EuRe2 intermetallic [P63/mmc]; r2SCAN; formation enthalpy 0.20 eV per atom